Calculated properties

compound; case; method; remark; 0/-1 CTL referenced to the 4H-SiC VBM [eV]
interstitial C near the interface of SiO2 on the polar faces of 4H-SiC; 0.7 Å into the 4H-SiC from interface 2, the C face, (000-1), of 4H-SiC against SiO2, bonded to 1 C + 3 Si at charge +2, bonded to 1 C + 1 H + 2 Si at charge -2; r2SCAN; "one site in one model; the defect moves or rebonds away from this site; its depth differs with its charge; the same calculation in HSE06 missed its lab check"; 2.04